Computed values

Q: What does DFT (r2SCAN) give for wurtzite AlN with Be on 8.33% of the cation sites and O on 8.33% of the anion sites (zero external stress, random alloy modelled by one Al$_{44}$Be$_{4}$N$_{44}$O$_{4}$ SQS) (remark: the same calculation in r2SCAN+rVV10 missed its lab check)?
A: The kt2 (electromechanical coupling) is 7.3 %.

Task: estimate the r2SCAN+rVV10 result for W_6 cluster on an h-BN monolayer (minimum-energy piled-up or vertical arrangement).
Answer: minimum intra-cluster W-W bond length 2.30 angstrom, nearest-neighbour distance to surface N 2.34 angstrom, total Bader charge of the cluster 0.65 e, cluster-projected net spin moment, Hirshfeld scheme 0.0 μ_B and energy to detach the cluster from the support with its shape held frozen (positive if bound) 2.22 eV

Q: What does PBE0-D3(BJ)//ωB97X-D3(BJ) give for the gas-phase dissociative ionization e⁻ + Zr(vinyl)(OMe)3 → Zr(vinyl)(OMe)2 + OCH3⁺ (rearranged) + 2 e⁻ (remark: not checked against measurements)?
A: The thermochemical threshold at 0 K is 12.09 eV.

Task: estimate the PBE0-D3(BJ)//ωB97X-D3(BJ) result for the gas-phase protolysis Ti(N(CH3)2)4 + NH3 → Ti(N(CH3)2)3(NH2) + HN(CH3)2 (remark: the same calculation in ωB97M-V missed its lab check on activation energies).
Answer: singlet TS enthalpy relative to isolated reactants (T = 298 K) 42.9 kJ/mol

Q: What does DFT (r2SCAN) give for interstitial O in non-crystalline In-Ga oxide of metal ratio In:Ga = 3:1 (where, in charge state 0, a peroxide bond joins an O lying 2.11 and 2.13 Å from two In atoms to an O lying 2.12 Å from In and 2.14 Å from Ga) (remark: a learned potential made the glass; not checked against measurements, and a related check on crystals missed; a single hole may be bound too weakly; one site in one model; includes a lasting rearrangement of the glass)?
A: The effective U parameter (correlation energy) is -0.30 eV.

Q: What does r2SCAN+rVV10 give for a vacuum-separated ZrO$_{2}$ (111) slab containing 5 cation planes and constructed from the non-centrosymmetric orthorhombic structure (space group Pca2_1) (polar along c, each face carrying 3 H$_{2}$O per 46 Å² surface cell) (remark: not checked against measurements)?
A: The ⟨d$_{M}$–O⟩ for μ_3-O at the negative polar surface is 2.12 angstrom, the average net Bader charge of O with 3 cation neighbors at the P− surface is -1.32 e, the ⟨d$_{M}$–O⟩ for μ_4-O at the negative polar surface is 2.20 angstrom, the average net Bader charge of O with 4 cation neighbors at the P− surface is -1.35 e, the average cation–OH bond length for 1-fold coordinated OH on the negative polar surface is 2.10 angstrom and the average QTAIM charge of OH with 1 cation neighbor at the surface with negative polarization charge is -0.68 e.

Q: What does r2SCAN-D4//ωB97X-D3(BJ) give for the gas-phase dissociative electron attachment e⁻ + AlMe3(OH2) → AlMe2(OH2)⁻ (as loosely held pieces) + CH3 (remark: not checked against measurements)?
A: The thermochemical threshold at 0 K is 2.76 eV.

Task: estimate the hybrid DFT (HSE06) result for near-interfacial V_O defect with one H atom added, a-Al$_{2}$O$_{3}$ on a-InGaZn$_{4}$O$_{7}$ (d$_{int}$ = 0.4 Å (in a-Al$_{2}$O$_{3}$, from interface #2)) (remark: one site in one model; the passivant doesn't stay bonded at the defect).
Answer: net magnetic moment (spin only) in charge state +1 0.00 μ_B, shortest interatomic distance from the H atom to a bonded neighbour, O, charge state +1 0.968 angstrom and IAO charge on the hydrogen atom (q = +1) 0.38 e

Q: What does HSE06 on r2SCAN geometries give for an In atom (bonded to 6 O; 2.45 Å from the defect) at interstitial H (charge -1; as a hydroxyl; nearest metals Ga at 2.4 Å, In at 2.4 Å, Zn at 2.5 Å, Zn at 2.7 Å and In at 3.1 Å) in amorphous In-Ga-Zn oxide (In:Ga:Zn = 2:2:1) (remark: such values missed their lab check, which had only other elements; a learned potential made the glass; metals trap two of the electrons, and in HSE06 such forms are almost never as stable as charge +1; includes a lasting rearrangement of the glass)?
A: The ¹¹⁵In quadrupolar coupling constant C_Q is 209 MHz.

Task: estimate the rev-vdW-DF2 result for the band of the rock of SiH3 bonded to Ge (2 modes per cell) at the reacting site after the step SiH4(g) → SiH3* + H* (at the two atoms of one dimer (bare Ge and bare Ge)) on otherwise H-covered Si(001)-2×1 (2.4 nm² cell) (remark: not checked against measurements; the product may have lower forms).
Answer: per-cell infrared absorption intensity for light polarized normal to the surface 1.0 km/mol

Task: estimate the detailed balance with unit sticking on r2SCAN+rVV10//rev-vdW-DF2 result for adsorbed Al(N(CH$_{3}$)$_{2}$)(CH$_{3}$)$_{2}$ on γ-TiAl(110) with Al termination (remark: the same calculation in rev-vdW-DF2 missed its lab check on binding energies; some starts fell apart, so it may be short-lived; the slab's lower magnetic state isn't used).
Answer: log10(k$_{des}$/s⁻¹) at 200 °C -0.8, log10(k$_{des}$/s⁻¹) at 300 °C 2.7 and log10(k$_{des}$/s⁻¹) at 400 °C 5.1

Q: What does r2SCAN + Boltzmann transport with a constant mean free path give for WAs$_{2}$ (C2/m, no. 12) (crystal structure from r²SCAN, cell edges b, c, a in order of increasing length) (remark: this method missed its lab check; a component's sign depends on the scattering that is assumed; the bands' parts of the mean Hall coefficient nearly cancel, so unequal scattering could change even its sign; so anisotropic that a polycrystal's value can lie far from the mean)?
A: The orientationally averaged weak-field ordinary Hall coefficient at 295 K is -1.34 ×10⁻¹⁰ m³/C.

Q: What does B2GP-PLYP-D3(BJ)//ωB97X-D3(BJ) give for the gas-phase ion-pair formation e⁻ + GeMe3(OiPr) → GeMe3⁻ + OiPr⁺ (rearranged) + e⁻ (remark: not checked against measurements)?
A: The thermochemical threshold at 0 K is 8.58 eV.

Q: What does DFT (r2SCAN) give for an O atom (bonded to 1 In, 2 Ga and 1 Zn; to 2 Ga and 1 Zn without the defect; 3.97 Å from the defect) at interstitial H (charge -1; as a hydroxyl; nearest metals Ga at 2.3 Å, Zn at 2.5 Å, Zn at 2.6 Å, In at 3.0 Å and Zn at 3.1 Å) in a-InGaZnO$_{4}$ (cooling rate 3 K/ps) (remark: not checked against measurements; a learned potential made the glass; it may ionize in a larger cell; metals trap two of the electrons, and in HSE06 such forms are almost never as stable as charge +1; without the cell's charged background, about 0.2 eV higher per unit of positive charge; with the core hole its sign may differ)?
A: The O 1s XPS binding energy shift (initial-state approximation) referenced to the mean of all O sites in the defect-free film is -0.05 eV and the initial-state ΔBE(O 1s) vs. the same atom without the defect is 0.25 eV.

Q: What does harmonic transition-state theory on RPBE//rev-vdW-DF2 give for Al(C$_{2}$H$_{5}$)I(ads) → Al(C$_{2}$H$_{5}$)(ads) + I(ads) on Al-terminated Al$_{3}$Ta(110) (remark: the saddle has no imaginary mode on a rigid slab)?
A: The log₁₀ of the forward rate constant k$_{f}$ (s⁻¹) at 200 °C is 10.3, the log₁₀ of the forward rate constant k$_{f}$ (s⁻¹) at 300 °C is 10.7, the log₁₀ of the forward rate constant k$_{f}$ (s⁻¹) at 400 °C is 11.0 and the log10 of the reverse rate coefficient in s⁻¹ per surface site at 300 °C, for unit coverages of the reacting species is 12.3.

Task: estimate the r2SCAN+rVV10 result for a vacuum-separated HfO$_{2}$ (010) slab containing 3 cation planes and constructed from the non-centrosymmetric orthorhombic structure (space group Pca2_1) (polar axis [001], no adsorbates) (remark: not checked against measurements; it may have no barrier to the lower form; only metastable).
Answer: average cation Bader charge in cation layer 1 (counted from the surface with the higher vacuum level) 2.57 e, average cation Bader charge in cation layer 2 (counted from the surface with the higher vacuum level) 2.65 e and average cation Bader charge in cation layer 3 (counted from the surface with the higher vacuum level) 2.57 e